According to r²SCAN+rVV10 with HSE06 band edges, GaP(100) on a MgIn₂S₄(100) substrate has a valence band discontinuity ΔEv (positive if higher in GaP) of 1.19 eV and a conduction band discontinuity ΔEc (positive if higher in GaP) of 0.68 eV. At the r²SCAN+rVV10 with HSE06 band edges level, R-3m MgAl2Se4(0001) on P-3m1 Pd3P2S8(0001) shows a valence band discontinuity ΔEv (positive if higher in MgAl₂Se₄) of 1.60 eV and a conduction band discontinuity ΔEc (positive if higher in MgAl₂Se₄) of 1.03 eV. According to r²SCAN+rVV10 with dielectric-dependent hybrid r²SCAN band edges, CuInS₂(110) on a ZnGeP₂(110) substrate (remark: not checked against measurements) has a valence band discontinuity ΔEv (positive if higher in CuInS₂) of -0.11 eV and a conduction band discontinuity ΔEc (positive if higher in CuInS₂) of -0.83 eV. At the r²SCAN+rVV10 with HSE06 band edges level, Sc₂O₂S(0001) on a 4H SiC(0001)A substrate shows a valence band discontinuity ΔEv (positive if higher in Sc₂O₂S) of -0.75 eV and a conduction band discontinuity ΔEc (positive if higher in Sc₂O₂S) of -0.65 eV. According to r²SCAN+rVV10 with HSE06 band edges, AgGaSe₂(110) on an AgAlSe₂(110) substrate, coincidence cell 3 (remark: this method missed its lab check) has a valence band discontinuity ΔEv (positive if higher in AgGaSe₂) of 0.32 eV and a conduction band discontinuity ΔEc (positive if higher in AgGaSe₂) of -0.60 eV. At the r²SCAN+rVV10 with HSE06 band edges level, I-42d CuBS2(103) on P63/mmc BaAgSb(0001) shows a valence band discontinuity ΔEv (positive if higher in CuBS₂) of -2.09 eV and a conduction band discontinuity ΔEc (positive if higher in CuBS₂) of 0.30 eV. According to r²SCAN+rVV10 with HSE06 band edges, cubic ZrO₂(110) on a Mg₃BN₃(101̄0) substrate has a valence band discontinuity ΔEv (positive if higher in ZrO₂) of -1.85 eV and a conduction band discontinuity ΔEc (positive if higher in ZrO₂) of 0.56 eV. According to r²SCAN+rVV10 with HSE06 band edges, Ga₂AsP(100) [zincblende (110)] on a Pb₂ZrTiO₆(110) [perovskite (100)] substrate has a valence band discontinuity ΔEv (positive if higher in Ga₂AsP) of 1.86 eV.